{"compound": "Li₂BiO₃H", "space_group": "P2₁/m", "method": "r²SCAN+D4", "energy cost of exfoliation per unit area (ΔE_exf) [meV/Å^2]": 22.2}